First-principles data

DFT (PBEsol) run on BaPb₄Se₅(010) surface in Immm, orthorhombic, d_slab = 6.2 Å finished: ionization potential = 4.21 eV
DFT (PBEsol) run on NiV₂O₆ (nickel(II) metavanadate) in C2/c, monoclinic, (001) face, d_slab = 8.0 Å finished: γ_surf = 0.79 J m-2
DFT-LDA run on MgAc2O4 in I4/mmm, neutral Mg vacancy, 35-atom cell (remark: doubtful: the moment doesn't fit the electron count, so bands are partly filled on this k-mesh) finished: total spin moment m_s of the cell = 1.79 Bohr magnetons, maximum local spin moment = 0.216 Bohr magnetons
RS-DDH run on TlCdZrF₇ in Cmcm, orthorhombic, gold atom occupying a cadmium lattice site, 1 out of 4 finished: theoretical largest energy gap near the Fermi level = 5.159 eV, theoretical E_gap (HOMO-LUMO) = 5.159 eV, total spin moment m_s of the cell = 1 Bohr magnetons, maximum local spin moment = 0.709 Bohr magnetons
DFT (r2SCAN) run on V₁₂SnGe₃ in Pmmm, orthorhombic, arsenic atom occupying a germanium lattice site (site 2 of 2), 1 out of 6 finished: density of states within about 0.4 eV of the Fermi energy = 1.121 states/eV per atom
DFT-LDA run on AgCu₂PS₄ in Pmn2₁, orthorhombic, molybdenum atom occupying a phosphorus lattice site, 1 out of 4 finished: total spin moment m_s of the cell = 1 Bohr magnetons, maximum local spin moment = 0.620 Bohr magnetons
hybrid DFT (HSE06) run on Sc3BC3 in P4/mmm finished: theoretical E_gap = 0.00 eV
DFT (r2SCAN) run on Sr₃TaTi₂O₉ in P3̄m1, trigonal, neutral tantalum-on-titanium antisite, 45-atom host supercell finished: density of states within about 0.4 eV of the Fermi energy = 0.209 states/eV per atom
DFT (r2SCAN) run on GaAl₅As₃Sb₃ in Pm, monoclinic, titanium atom occupying an aluminum lattice site (site 2 of 5), 1 out of 20 finished: unit-cell parameter a = 7.249 Å, b = 4.202 Å, unit-cell edge length c = 10.26 Å, average of the 4 shortest interatomic distances from the doping site = 2.598 Å, change in average atomic volume = 0.425 %
rVV10 run on Ge2Bi2S2Te3 in R3m, neutral S-on-Te antisite (next to 6 Bi), 36-atom cell, from the pure elements finished: energy of formation = -0.48 eV
hybrid DFT (HSE06) run on BaNiGe(010) surface in Pnma, orthorhombic, d_slab = 4.2 Å finished: theoretical smallest valence-to-conduction band gap at the same k-point = 0.577 eV
hybrid DFT (HSE06) run on Ga3AlPSb3, (11-20) film, about 8 Å thick (on the ordered crystal's own axes), with Bi for the outermost Sb finished: theoretical E_gap = 1.32 eV